crystal & space group & case & method & average nearest-neighbor distance [angstrom] & mean distance d_avg of the 14 nearest atoms from the Cl site [angstrom] \\
\hline
Cl1 H3 Pb2 & P-3m1 & same cell size and shape as Pb2H3Br & r2SCAN & 2.420 & 3.499 \\